First-principles data

crystal  case  theory  molar entropy at 298 K and 1 bar referenced to the isolated reactants [J/(mol K)]  bond length d_F–P of the additional bond between the two reacting species [Å]  Mayer bond order of the additional F–P bond between the two reactants  q_Hirshfeld (first reactant fragment) [e]  net spin population on the first reactant fragment
entrance-channel complex of the gas-phase RhF6 + PH3 → Rh(PH2)F5 + HF protolysis  quartet  ωB97X-D3(BJ)  -114.3  2.06  0.39  -0.53  2.12